According to ωB97M-V//ωB97X-D3(BJ), the gas-phase ion-pair formation e⁻ + Ta(NtBu)(NEtMe) → Ta(NtBu)⁻ + NEtMe⁺ (rearranged) + e⁻ (remark: not checked against measurements) has a 0 K thermochemical limit for the reaction of 8.44 eV.

At the PBEsol level, LaAlO3 crystallized in a perovskite lattice ((111)-oriented film under -2% biaxial strain, space group C2/m, pseudocubic setting with a ≤ b ≤ c) (remark: the same calculation in PBEsol on the r2SCAN+rVV10 structure missed its lab check) shows an electronic contribution to the permittivity along a of 4.74, an optical dielectric constant along the b axis of 4.80 and an optical permittivity ε_∞ along c of 4.80.

At the HSE06 level, a Si DB (back bonds: 2 Ge, 1 Si) near the HfO2/SiO2/Si0.75Ge0.25(001) interface (Si0.75Ge0.25 pseudomorphic to Si) (0.6 Å into Si0.75Ge0.25 from interface 4, bottom Si0.75Ge0.25 (001) face / SiO2) (remark: one site in one model; one charge is only metastable; this method failed its lab check on Si and SiC) shows a +1/0 CTL relative to the Si0.75Ge0.25 VBM of -0.30 eV.

At the rev-vdW-DF2//r2SCAN+rVV10 level, the reaction Ru(tmm)(CO)3 → Ru(tmm)(CO)2* + CO* (Ru(tmm)(CO)3 = tricarbonyl(trimethylenemethane)ruthenium) on pristine Mo(110) (simulation cell cross-section 1.12 nm²) (remark: r2SCAN+rVV10 missed its lab check on barriers; a lower path may exist; the adsorbed molecule has a nearly broken bond) shows an activation energy E_a referenced to the adsorbed state of 0.39 eV.

At the r2SCAN level, an O atom (bonded to 1 In and 2 Ga at 1.85 to 2.24 Å) in InGaZnO4 (amorphous, low density, 5.24 g/cm³) (defect-free quenched configuration #7) (remark: such values missed their lab check; a learned potential made the glass) shows a NQCC C_Q for ¹⁷O of 5.08 MHz and an EFG asymmetry parameter η of 0.49.

According to RPBE ΔSCF on r2SCAN+rVV10 geometries, a Ru atom (in HO4Ru; bonded to 4 O) of reacted RuO4 (turned into HO4Ru (with H from the slab, on Ru)) on (0001) surface of ruthenium with every fcc hollow occupied by one hydrogen atom (adsorption density 0.99 nm⁻²) (remark: not checked against measurements; other products may be lower; less sure for a transition metal in a compound) has a XPS chemical shift of Ru 3d5/2 vs. Ru bonded to 4 O in RuO4(g) (adsorbate-free surface work function added) of -7.52 eV.

At the r2SCAN-D4//ωB97X-D3(BJ) level, the gas-phase ion-pair formation e⁻ + FeCp(NH2) → Fe(NH2)⁺ + Cp⁻ + e⁻ (remark: not checked against measurements) shows a 0 K thermochemical limit for the reaction of 9.06 eV.

According to rev-vdW-DF2, the band of the rock of CH3 bonded to C (mixed with the C-C stretch of CH2 bonded to C and Si; C-C stretch of CH3 bonded to C; the 2nd highest in wavenumber of 3 such; one mode per cell) at the reacting site after the step Si-H* + Si(nPr)Cl3 → Si-Si(nPr)Cl2* + HCl on H–Si(100)(2×1) with one Si–H bond per dimer atom (supercell cross-section 1.2 nm²) (remark: the product may have lower forms) has an ω_harm of 884 cm⁻¹.

According to scalar-relativistic ωB97M-V, an isolated pair of neutral Mo and Ta atoms (lowest electronic state found, relative to the separate atoms) (remark: not checked against measurements) has a V(r = 0.35 Å) of 10260.2 eV, a V(r = 0.4 Å) of 7028.0 eV, a V(r = 0.45 Å) of 4919.5 eV, a V(r = 0.5 Å) of 3458.1 eV, a V(r = 0.6 Å) of 1817.6 eV and a V(r = 0.7 Å) of 1031.4 eV.

At the DLPNO-CCSD(T)/CBS//B3LYP-D4 plus ωB97M-V/SMD solvation with no outer waters and a literature proton hydration energy level, the solution-phase equilibrium [Se(OH)3]⁺ ⇄ [SeO(OH)2] + H⁺ (solvent: water) (remark: the same calculation in ωB97M-V/SMD missed its lab check; the method's mean absolute error on like measurements is 4.4 log units) shows an acid dissociation constant (pKa) at 25 °C of -8.0.

At the DD-PBE0 on HSE06 geometries level, P on Si's site next to interstitial H in Si2N2O (Cmc21) (charge -1, spin 1/2, about C1 symmetry, nucleus: H with 1 N at 1.03 Å, part of the defect, 2.75 Å from the atom with the most spin) (remark: this charge is never the stable one) shows a ¹H Fermi contact coupling of -0.20 MHz, an electron–nuclear dipolar coupling A_dip of ¹H (A∥ = A_iso + 2A_dip) of 2.45 MHz and a net unpaired spin inside the atomic Voronoi polyhedron of 0.002 electrons.

At the HSE06 at r2SCAN's lattice level, S on O's site next to Sr on Hf's site in monoclinic HfO2 (P21/c) (charge +4, at a 3-fold site of O, C1 symmetry, local vibrational mode: the 3rd highest of 3, mainly a stretch of O-S) (remark: its lab check passed, but had no case like this; may lie within the host's longitudinal optical band) shows a harmonic vibrational wavenumber of 920 cm⁻¹.